Simulation summary

| Compound | Space group | Method | Result |
|---|---|---|---|
| NiCoMn2Se4 | P1 | DFT (r2SCAN) | crystallographic density Dx 5.00 g/cm3; cohesion energy 3.83 eV atom⁻¹ |
| KZnP | P6₃/mmc | r2SCAN+rVV10 | crystallographic density Dx 3.16 g/cm3; decomposition energy (negative if stable) -103 meV/atom; cohesion energy 2.63 eV atom⁻¹ |
| Li₉Si₂B₂ | P3̄m1 | DFT (PBE) | crystallographic density Dx 1.34 g/cm3; decomposition energy (negative if stable) 82 meV/atom; cohesion energy 2.92 eV atom⁻¹; electronic DOS g(EF) 0.14 per eV per atom |
| Rb2AgBrF8 | Immm | DFT (r2SCAN) | crystallographic density Dx 4.25 g/cm3; decomposition energy (negative if stable) 2 meV/atom; cohesion energy 2.89 eV atom⁻¹ |